Simulation summary

crystal & space group & theory & permittivity at 633 nm (ε1) & permittivity at 633 nm (ε2) \\
\hline
PtV8 & I4/mmm, No. 139 & r²SCAN & -4.8 & 25 \\
Ni2YGe3 & I4/mmm, No. 139 & r²SCAN & -1.4 & 15 \\
Sn4AgIr3Ca2 & P-4m2, No. 115 & r²SCAN & -7.2 & 9.2 \\
Al4Au3PdLa2 & P-4m2, No. 115 & r²SCAN & -4.5 & 12 \\
TiAuZn6 & P4/mmm & r²SCAN & 1.4 & 29 \\
Al2GaMg & P4/mmm, No. 123 & r²SCAN & -55 & 36 \\
La2YRh4Sn3 & P-4m2 & r²SCAN & 5.9 & 17 \\
MgSc4C2Sb & P-6m2, No. 187 & r²SCAN & 0.22 & 11 \\
CuSmP2 & I4/mmm, No. 139 & r²SCAN & 2.1 & 14 \\
SnRh3Ba3 & Cmcm, No. 63 & r²SCAN & 1.6 & 16 \\
Ga7Ag5Ba & Imm2, No. 44 & r²SCAN & -14 & 24 \\
YLaC3 & I2_13, No. 199 & r²SCAN & -6.5 & 6.4 \\